Si substituting for Cd in Cd2SnO4 in Pbam (1 in 8) was studied in DFT-HSE06 (remark: doubtful), where its M_tot per cell equals 0.333 Bohr magnetons and its largest atomic spin magnetic moment equals 0.215 Bohr magnetons.

Within DFT (LDA), a neutral zirconium vacancy in ZrSHCl in R3m, No. 160 (28-atom cell) is found to have a M_tot per cell of 0.038 Bohr magnetons and a largest atomic spin magnetic moment of 0.002 Bohr magnetons.

Within WC, N substituting for O in K2LaO6I in Fm-3m (16.7% N) is found to have a M_tot per cell of 1 Bohr magnetons and a largest atomic spin magnetic moment of 0.521 Bohr magnetons.

A neutral hydrogen interstitial in CsH4AlO2F4 in C2/c, No. 15 (24-atom cell) was studied in DFT (LDA), where its M_tot per cell equals 1 Bohr magnetons and its largest atomic spin magnetic moment equals 0.710 Bohr magnetons.

Within r2SCAN-L, a neutral bromine vacancy (next to 8 Br, 2 La, 1 Na and 1 Sr) in NaSrLaBr6 in P3, No. 143 (27-atom cell) is found to have a M_tot per cell of 1 Bohr magnetons and a largest atomic spin magnetic moment of 0.239 Bohr magnetons.

An aluminum substitutional on silicon in copper(II) metasilicate in Pmma, No. 51 (12.5% Al) was studied in rVV10 (remark: not the ground state), where its M_tot per cell equals 7 Bohr magnetons and its largest atomic spin magnetic moment equals 0.626 Bohr magnetons.

A neutral tellurium-on-lead antisite (site 7 of 7) in Pb7Se3Te4 in Cm, No. 8 (42-atom cell) was studied in DFT-r2SCAN, where its M_tot per cell equals 2 Bohr magnetons and its largest atomic spin magnetic moment equals 0.712 Bohr magnetons.

A sulfur substitutional on oxygen (site 5 of 7) in BaV2P4O14 in P-1, No. 2 (1 in 28) was studied in DFT-r2SCAN, where its M_tot per cell equals 8 Bohr magnetons and its largest atomic spin magnetic moment equals 1.667 Bohr magnetons.

Within DFT-r2SCAN, a phosphorus substitutional on oxygen (site 1 of 5) in ScAlTiO5 in Cmc21, No. 36 (1 in 30) is found to have a M_tot per cell of 1 Bohr magnetons and a largest atomic spin magnetic moment of 0.554 Bohr magnetons.

A neutral tin vacancy (site 2 of 3) in ordered Sn0.1875Ge0.6875Si0.125 in P3m1, No. 156 (48-atom cell) was studied in DFT-r2SCAN (remark: doubtful: the moment doesn't fit the electron count, so bands are partly filled on this k-mesh), where its M_tot per cell equals 0.889 Bohr magnetons and its largest atomic spin magnetic moment equals 0.195 Bohr magnetons.

A neutral niobium vacancy in LiSc2NbO6 in R3, No. 146 (40-atom cell) was studied in WC, where its M_tot per cell equals 5 Bohr magnetons and its largest atomic spin magnetic moment equals 0.733 Bohr magnetons.

A ruthenium substitutional on manganese in Rb2NaMnO4 in P21/m, No. 11 (1 in 4) was studied in r2SCAN+rVV10, where its M_tot per cell equals 7 Bohr magnetons and its largest atomic spin magnetic moment equals 1.548 Bohr magnetons.

Within r2SCAN+D3(BJ), a silver substitutional on zinc (site 1 of 3) in Mg2Zn5O7 in C2/m, No. 12 (1 in 15) is found to have a M_tot per cell of 1 Bohr magnetons and a largest atomic spin magnetic moment of 0.402 Bohr magnetons.

A barium substitutional on potassium in K2Li2ThS4 in C2/m, No. 12 (1 in 8) was studied in MS0 (remark: doubtful: the moment doesn't fit the electron count, so bands are partly filled on this k-mesh), where its M_tot per cell equals 0.776 Bohr magnetons and its largest atomic spin magnetic moment equals 0.184 Bohr magnetons.

A neutral H interstitial in Sc6IrO12 in R-3 (38-atom cell) was studied in OFR2, where its M_tot per cell equals 5 Bohr magnetons and its largest atomic spin magnetic moment equals 1.456 Bohr magnetons.

A fluorine substitutional on oxygen (site 6 of 6) in Sr2H3B5O11 in C2, No. 5 (1 in 22) was studied in DFT-r2SCAN (remark: doubtful: the cell isn't fully relaxed), where its M_tot per cell equals 1 Bohr magnetons and its largest atomic spin magnetic moment equals 0.044 Bohr magnetons.